Simulation summary

| compound | space group | case | method | remark | result |
|---|---|---|---|---|---|
| α-quartz SiO2 | P3221 | As on Si's site next to interstitial H, charge -1, spin 1/2, about C1 symmetry, nucleus: O with 1 H at 0.97 Å and 1 Si at 1.60 Å, 3.01 Å from the atom with the most spin | DD-PBE0 on HSE06 geometries | this charge is never the stable one | isotropic hyperfine interaction with the oxygen-17 nucleus -5.70 MHz; axial component of the ¹⁷O hyperfine tensor, (A∥ − A<sub>iso</sub>)/2 -2.04 MHz; C<sub>Q</sub>(¹⁷O) -7.38 MHz; net spin within the atom's Voronoi cell 0.017 electrons |
| reaction RhCl(CO)(g) + e⁻ → RhCl⁻(g) + CO⁺(g) + e⁻ | - | - | CCSD(T)//ωB97X-D3(BJ) | not checked against measurements; a ground state's spin is unsure | 0 K thermochemical limit for the reaction 14.36 eV |